Simulation summary

At the RPBE level, atomic chlorine adsorbed on the clean (111) facet of Au (coverage 0.86 per nm²) (remark: the real surface's reconstruction is left out) shows a min. d(Cl–Au), adsorbate Cl to surface Au of 2.70 Å.